formula, symmetry, system, theory, remark, result
a-SiO2 terminated by OH at an areal density of 4.1 nm⁻², -, "band of the symmetric C-H stretch of CH3 bonded to N (2 modes per cell) at the reacting site before the step O-H* + (O)2Hf(C5H5)(NMe2)* → (O)3Hf(C5H5)* + HNMe2 (earlier: HfCp(NMe2)3 binds at O-H and loses NMe2 as HNMe2, then the grafted group loses NMe2 as HNMe2 to another O-H), 1.5 nm² per periodic cell", DFT (PBEsol), "not checked against measurements; one small patch, and a learned potential made the glass; rough, from few k-points", in-plane IR intensity per cell (x + y) 200 km/mol
tantalum nitride (TaN), No. 189, "beryllium diffusion by exchange with a vacancy, Ta-substitutional, in a pair with V_Ta, rich limits at Δμ_i = 0 or zero vacancy formation energy, whichever is reached first, without other compounds", PBEsol on r2SCAN geometries, the same calculation in r2SCAN missed its lab check; may not be converged with the cell's size; diffusion in real samples may be far faster, Q with thermal equilibrium vacancies (Ta-rich limit) 6.99 eV; Q with thermal equilibrium vacancies (N-rich limit) 4.30 eV
extra cobalt atom in CH2-bridged organosilicate glass (SiCOH) with a CH2 bridge fraction of 0.25, -, "in the 0 charge state, mean over the most stable site of each cell", r2SCAN meta-GGA, this method missed its lab check; the glass is a bond-switching model, distance between Co and the closest atom 1.57 angstrom
HfN, Fm-3m, "in tension along [110], other stresses relaxed", RPBE, -, true tensile stress at 1% strain 3.33 GPa; true tensile stress at 2.5% strain 7.96 GPa; true tensile stress at 5% strain 14.9 GPa; true tensile stress at 7.5% strain 21.1 GPa; true tensile stress at 10% strain 26.4 GPa; true tensile stress at 12.5% strain 30.9 GPa
D1a Ni4W, -, -, r2SCAN + Boltzmann transport, this method missed its lab check, "phonon-limited electrical resistivity along a at 673 K 74.0 uOhm cm; ρ_ph along the c axis at 673 K 45.2 uOhm cm; phonon-limited electrical resistivity at 673 K, averaged over directions 61.0 uOhm cm"
aluminum (Al), No. 225, "randomly distributed Mo_Al substitutional defects, defect-to-lattice-site ratio 5.8:100", DFT (PBEsol), -, typical Mo–Mo NN distance 3.55 angstrom; typical distance d(Mo–Al) to the closest Al atom 2.70 angstrom; typical Al–Al NN distance 2.77 angstrom
otherwise H-passivated Si(001)-(2 × 1) surface, -, "reaction GeH3SiH3(g) → GeH2SiH3* + H* (dissociative adsorption) at the two atoms of one dimer (bare Si and bare Si), A_cell = 2.36 nm²", r2SCAN+rVV10, "its k-points omit Γ, so the gap may be too wide", ε_HOMO of the starting slab relative to the vacuum level -5.15 eV; E_LUMO of the slab vs. vacuum (before the step) -3.98 eV
CH2CHCCH adsorbed on Al-terminated Ni2Al3(10-11), -, -, rev-vdW-DF2, -, "d(C_ads–Al_surf), shortest 2.01 angstrom; longest C-H bond length in the adsorbate 1.11 angstrom; longest intra-adsorbate C-C bond length 1.50 angstrom"
anatase titanium dioxide, -, "copper on the titanium site (Cu_Ti), M_tot = 5 μ_B at q = +2, M_tot = 4 μ_B at q = +1", DD-r2SCAN, the same atoms are lower as another defect; from an extrapolated curve; such values missed their lab check, "relaxation energy in charge state +2, from the equilibrium geometry of charge state +1 1.08 eV; Huang–Rhys factor on the q = +2 potential energy surface, starting from the q = +1 structure 26"
rearranged clean β-Ga2O3(010) + 10.2 adsorbed HCl per nm², -, 1.37 nm² slab cell, r2SCAN+rVV10, "a rebuilt layer, which a real surface needn't reach; from a provisional projection", "mean ICOHP of the intact Ga–O back bonds after modification, for surface Ga bonded to 1 added Cl -4.61 eV"
a-In–Ga–Zn–O with cation ratio In:Ga:Zn = 3:2:1, -, "12 O atoms (those within 4 Å of the defect) at an O vacancy (charge +2; the missing O was bonded to 3 In and 1 Ga; nearest metals In at 2.3 Å, In at 2.4 Å, Ga at 2.4 Å, In at 2.5 Å and Ga at 3.7 Å)", r2SCAN meta-GGA, "not checked against measurements; a learned potential made the glass; without the cell's charged background, about 0.2 eV higher per unit of positive charge", average defect-induced change in the initial-state O 1s binding energy of the same atoms 0.21 eV
"monolayer SnSiSeTe in the SnS structure (Si, Te above, Sn, Se below)", -, "high-symmetry nonpolar form, relaxed lattice", r2SCAN+rVV10, "not checked against measurements; the gap closes away from the polar form, so it's sensitive to the k-mesh", energy relative to the polar phase 68.24 meV per 4-atom cell
pentatitanium trisilicide (Ti5Si3), No. 193, "gallium on the titanium site (Ga_Ti), lowest-energy inequivalent site", optB86b-vdW on r2SCAN geometries, not checked against measurements, "Ga impurity formation energy, referenced to bulk Ga and bulk Ti 1.72 eV"
amorphous ternary oxide containing indium and gallium in a mole ratio of 1 to 1, -, "O atom (bonded to 2 In and 2 Ga; 2.87 Å from the defect) at an O vacancy with one H 2.6 Å away (charge -1; as H on metal; the missing O was bonded to 2 In and 1 Ga; the metals nearest to the vacant site are Ga at 1.6 Å, In at 1.9 Å, In at 2.0 Å, Ga at 3.6 Å and In at 3.7 Å)", HSE06 on r2SCAN geometries, "such values missed their lab check; a learned potential made the glass; metals trap two of the electrons, and in HSE06 such forms are almost never as stable as charge +1", C_Q(¹⁷O) 3.66 MHz
"thermal ALD of Mo5Si3 on Si-terminated Mo5Si3(110) from MoF6, then SiH3Cl", -, "doses: 10 Pa for 2 s then 100 Pa for 10 s, with 5 s purges", a mean-field microkinetic model on RPBE//rev-vdW-DF2 (worse than guessing on published processes), "this model missed its lab check; some by-products' volatility is assumed; saturation is unsure, as dense layers rebuild the surface; self-limited growth, off the film's composition; the amount may depend on the film's assumed reach", net Mo GPC at 400 °C 3.2 atoms/nm²; net Si GPC at 400 °C 6.5 atoms/nm²
second transition state in the aqueous cleavage of the Si-N bond of Si(CH3)2(NH2)-NHSiH3 (a cluster model of SiCN) by HF with HCl, -, "3 further explicit waters, etchant at 1 mol/L, its parts already together, associative path; at this point: H transfer", ωB97M-V/SMD//B3LYP-D4, -, Si-N Wiberg bond order (bond to the leaving group) 0.66; central Si atomic charge (IAO) 1.62 e; partial charge on the leaving nitrogen from intrinsic atomic orbital analysis -1.06 e